First-principles data

Crystal	System	Functional	Remark	Zr IAO charge (ground state) [e]
a-ZrO₂-coated a-Al₂O₃	Zr atom (bonded to 6 O at 1.94 to 2.64 Å; 2.1 Å from the defect's centre; 4.6 Å into the amorphous ZrO2 from the interface) at an O vacancy (charge +1; spin moment 1 μB; 5.7 Å into the amorphous ZrO2 from the interface) in a stack	DFT-HSE06	one small model of the interface	1.48
Hf₀.₅Zr₀.₅O₂/SiO₂ gate stack on Si(001)	Zr atom (bonded to 6 O at 1.95 to 2.33 Å; 2.1 Å from the defect's centre; 0.3 Å into the amorphous SiO2 from the SiO2/Hf0.5Zr0.5O2 interface nearest the channel's lower face) at an O vacancy (charge +1; spin moment 1 μB; 0.1 Å into the amorphous SiO2 from the SiO2/Hf0.5Zr0.5O2 interface nearest the channel's lower face) in a stack	DFT-HSE06	one small model of the interface	1.56